Simulation summary

Li2NiCoO4 (C2/c); r2SCAN+U; largest site-resolved magnetic moment 0.98 μB; magnetization 0.00 T; magnetic energy difference ΔE = E_other − EFM (lowest-energy other order) -5 meV per magnetic atom
orthorhombic MnTaNb₂S₆ (C222₁); r2SCAN+rVV10 (remark: the magnetic order is undecided); magnetic moment per atom 0.00 Bohr magnetons per atom
monoclinic Zr₂Zn₂Sn (C2/m); DFT-r2SCAN; magnetic moment per atom 0.00 Bohr magnetons per atom
monoclinic Mg₂Sc₂Ti₅V₆N₁₅ (C2/m); DFT-r2SCAN; enthalpy of formation -1.61 eV per atom
hexagonal ordered W₀.₅Mo₀.₅N₂ (P6̄m2); DFT-r2SCAN; incompressibility 363 GPa
orthorhombic TeO₂ (Pnma); r2SCAN+D4; enthalpy of formation -1.03 eV per atom [experiment: TeO2 (P41212): formation enthalpy -77.3 kcal/mol (298 K)]
rhombohedral In₂RuMoSe₆ (R3̄m); r2SCAN+rVV10; ρ_calc 6.46 g cm⁻³; signed distance to the hull of all other phases (positive above) 232 meV/atom; energy of cohesion 3.84 eV per atom; DOS(EF) 0.34 per eV per atom
Sc2RhO5 (Cc); DFT-HSE06 (remark: the magnetic order is undecided); magnetic moment per atom 0.12 Bohr magnetons per atom
tetragonal MgCo₄NiSi₂ (P4/mmm); DFT-PBEsol; volume per atom 10.7 A^3/atom
α-AlF₃; DFT-r2SCAN; enthalpy of formation -3.87 eV per atom [experiment: formation enthalpy -1510 kJ/mol, or -3.913 eV/atom (trigonal, 298.15 K)]
Li4MnTe3 (P-3m1); HSE06+D3; calculated bandgap energy 2.24 eV
trigonal Be₇BO₇N (P3m1); DFT-r2SCAN; ρ_calc 3.09 g cm⁻³; signed distance to the hull of all other phases (positive above) 48 meV/atom; energy of cohesion 6.32 eV per atom